SiO2 on Si(001), Si dangling bond (backed by three Si, a model of the Pb1 centre) with added S near the interface, 0.7 Å into the Si from interface 2 by HISS (remark: one site in one model; shallow levels aren't counted; a lower structure may be missing; the passivant also bonds to other atoms) => thermodynamically stable charge state with the Fermi level at the Si valence band maximum 1 e, equilibrium charge state at EF = EC in Si -1 e
H_i near the interfaces of the HfO2/SiO2/Si(110) stack, 2.7 Å into the amorphous SiO2 from interface 3, the second interface of SiO2 with HfO2, bonded to 1 O at charge +1, bonded to 2 Hf at charge -1 by HISS (remark: one site in one model; shallow levels aren't counted; its depth differs with its charge) => thermodynamically stable charge state with the Fermi level at the Si valence band maximum 1 e, equilibrium charge state at EF = EC in Si -1 e
Si vacancy defect near the (001) Si/Si4O5N2 interface, 3.3 Å into the Si from interface 2, at a site bonded to 4 Si by HISS (remark: one site in one model; shallow levels aren't counted; includes a wider rearrangement of the stack; the carrier is trapped on other atoms nearby; probably a metastable form) => thermodynamically stable charge state with the Fermi level at the Si valence band maximum 1 e, equilibrium charge state at EF = EC in Si -2 e